At the r2SCAN+rVV10 level, methoxo(methyl)bis(methylcyclopentadienyl)hafnium adsorbed on low-cristobalite SiO2(101) carrying 4.9 Si-H moieties per nm² (surface cell area 1.63 nm²) (remark: not checked against measurements) shows an adsorption energy of the intact molecule, negative when bound of -0.60 eV.

At the r2SCAN+rVV10 level, MoOCl4 adsorbed on (2×1)-O/W(110) with 1/2 ML of O at 3-fold sites (surface cell area 1.13 nm²) (remark: not checked against measurements; a structure isn't fully relaxed; includes a rearrangement of the surface) shows an adsorption energy of the intact molecule, negative when bound of -2.95 eV.

At the r2SCAN+rVV10 level, bis(ethylcyclopentadienyl)ruthenium adsorbed on a full inhibitor layer of octylphosphonic acid (bound by OctPO3H2 → PC8H18O3* + ½ H2; 5.7 per nm²), less one molecule per cell, on clean ruthenium (0001) surface (surface cell area 1.57 nm²) (remark: not checked against measurements; the reference layer relaxed to a lower form) shows an adsorption energy of the intact molecule, negative when bound of -0.62 eV.

According to optB88-vdW//r2SCAN+rVV10, bis(cyclopentadienyl)dimethylhafnium adsorbed on a full inhibitor layer of butanethiol (bound by BuSH → C4H9S* + ½ H2; 6.1 per nm²) on clean copper (111) surface (surface cell area 1.48 nm²) (remark: not checked against measurements) has an adsorption energy of the intact molecule, negative when bound of -0.63 eV.

According to r2SCAN+rVV10, dicarbonyl(methylcyclopentadienyl)(nitrosyl)molybdenum adsorbed on a full inhibitor layer of aniline (bound by aniline → C6H6N* + ½ H2; 4.5 per nm²), less one molecule per cell, on clean (100) surface of TiN (surface cell area 1.78 nm²) (remark: not checked against measurements; its electronic state is in doubt) has an adsorption energy of the intact molecule, negative when bound of -0.74 eV.

At the optB88-vdW//r2SCAN+rVV10 level, MoO2Cl2 adsorbed on a full inhibitor layer of aniline (bound by aniline + OH* → C6H6N* + H2O; 4.6 per nm²), less one molecule per cell, on hydroxylated monoclinic HfO2(-111) slab with a terminal OH density of 2.3 nm⁻² and a bridging OH density of 2.3 nm⁻² (surface cell area 1.31 nm²) (remark: not checked against measurements) shows an adsorption energy of the intact molecule, negative when bound of -1.28 eV.

At the optB88-vdW//r2SCAN+rVV10 level, WOCl4 adsorbed on a full inhibitor layer of (dimethylamino)trimethylsilane (bound by SiMe3(NMe2) + H* → SiC3H9* + C2H7N; 2.7 per nm²), less one molecule per cell, on a-Al2O3 (7.2 OH/nm²) (surface cell area 1.11 nm²) (remark: not checked against measurements; one patch of a glass that a learned potential made; the adsorbed precursor has a lower state, perhaps behind a barrier; the slab has a lower form) shows an adsorption energy of the intact molecule, negative when bound of -1.45 eV.